Simulation summary

compound, theory, remark, theoretical Tauc optical gap [eV], n at 633 nm
glassy Si₀.₇₄Ba₀.₂Zr₀.₀₆O₁.₈, r2SCAN with HSE06's shift, a learned potential made the glass, 6.16, 1.584